Calculations on the gas-phase reaction Fe(CO)4(thf) → Fe(CO)3(thf) + CO (thf: tetrahydrofuran) with ωB97M-V//PBE0-D3(BJ) (remark: this method missed its lab check; unsure, as CCSD(T) disagrees; a ground state's spin is unsure) yield a G(products) − G(reactants) at 298 K and 1 bar of 32 kJ mol⁻¹, a G(products) − G(reactants) at 500 K and 1 bar of -7 kJ mol⁻¹ and a G(products) − G(reactants) at 700 K and 1 bar of -46 kJ mol⁻¹.